According to PET-OMat-S (machine-learned potential), Sr₂GaSiAs [P2₁/m] has a formation energy per atom of -0.6 eV per atom. At the GGA-PBEsol level, the W-Ir-Ni compound W₂Ir₃Ni₃ [P6̄m2] shows a formation energy per atom of -0.2 eV per atom. At the r²SCAN level, Sn2C13Si [P3m1] shows a formation energy per atom of 0.9 eV per atom. At the MACE-MPA-0 (machine-learned potential) level, indium germanide (InGe₂) [I4/mmm] (remark: doubtful: it relaxed to a cell whose proportions differ from the given one's by over 8%) shows a formation energy per atom of 0.2 eV per atom. According to r²SCAN-L, tin platinum selenide (SnPt₃Se₈) [P3̄m1] (remark: doubtful: it includes the strain energy of another functional's geometry) has a formation energy per atom of -0.4 eV per atom. At the WC level, the Ru-Pt compound RuPt₃ [Pm3̄m] shows a formation energy per atom of 0.1 eV per atom. According to BEEF-vdW, Ti2Co3Ge [P63/mmc] (remark: doubtful: it includes the strain energy of another functional's geometry) has a formation energy per atom of -0.4 eV per atom. According to r²SCAN, strontium lead cobalt carbide (SrPbCo₄C₄) [I422] has a formation energy per atom of 0.4 eV per atom. According to r²SCAN, zirconium niobium gallium carbide (ZrNbGaC) [P6̄m2] (P-6m2 order with 0% unlike pairs) has a formation energy per atom of -0.7 eV per atom. According to HSE, tin cadmium mercury selenide (Sn₂CdHgSe₄) [P2/m] (remark: doubtful: it includes the strain energy of another functional's geometry) has a formation energy per atom of -0.3 eV per atom. At the r²SCAN+D4 level, cesium potassium silver oxide (Cs₂KAg₃O₆) [C2/m] (remark: doubtful: it includes the strain energy of another functional's geometry) shows a formation energy per atom of -0.7 eV per atom. According to optB86b-vdW, PtPdCuGa [P4mm] has a formation energy per atom of -0.4 eV per atom.